Simulation summary

Crystal	System	Method	Shortest adsorbate–surface Ga–Cu distance [Å]	Shortest adsorbate–surface F–Cu distance [Å]	Largest change in d(Ga–F) from the free to the adsorbed molecule [Å]
adsorbed GaF3 on bare Cu(111)	coverage 1.14 per nm², intact	r²SCAN+rVV10	2.35	2.06	0.152